Simulation summary

We ran r2SCAN with HSE06 band edges on a K substitutional on B (K_{B}) in cubic BAs (remark: not converged with the cell's size) and found that its E_ZPL (hole capture, initial charge -1) is 0.97 eV.
When a Li substitutional on Zn (Li_{Zn}) in ordered Mg0.5Zn0.5O [#26] (chemically ordered alloy) is calculated with DD-RSH-CAM (remark: this method missed its lab check on levels), the zero-phonon energy for electron capture at a centre of charge 0 is 3.37 eV, the Franck-Condon shift dFC for capture of an electron by a center of charge 0 is 1.43 eV, the mean energy of the phonons coupled to electron capture by a center of charge 0 is 52 meV, the lower bound to the Huang-Rhys S factor for electron capture at a centre in charge state 0 is 27.8, the classical electron capture barrier for charge state 0 is 0.65 eV and the luminescence peak if a centre of charge 0 captures an electron radiatively is 1.94 eV.
We ran DD-RSH-CAM on Ir on Al's site in InAl3As4 [P-43m] (an ordered alloy) and found that its E_ZPL (hole capture, initial charge -1) is 1.45 eV, its relaxation energy E_rel (hole capture, initial charge -1) is 0.17 eV, its average phonon energy for hole capture in charge state -1 is 28 meV, its lower bound on the electron–phonon coupling strength (Huang–Rhys S) for hole capture at defect charge -1 is 6.2, its classical nonradiative hole-trapping barrier (defect charge -1 before capture) is 2.35 eV and its PL band maximum ħω_max for radiative capture of a VBM hole in charge state -1 is 1.28 eV.
When an Ag substitutional on Al (Ag_{Al}) in ordered Ga0.25Al0.75P [#215] (chemically ordered alloy) is calculated with HSE06 hybrid DFT, the zero-phonon energy for electron capture at a centre of charge -1 is 1.11 eV, the Franck-Condon shift dFC for capture of an electron by a center of charge -1 is 0.17 eV, the mean energy of the phonons coupled to electron capture by a center of charge -1 is 35 meV, the lower bound to the Huang-Rhys S factor for electron capture at a centre in charge state -1 is 4.9, the classical electron capture barrier for charge state -1 is 1.27 eV and the luminescence peak if a centre of charge -1 captures an electron radiatively is 0.93 eV.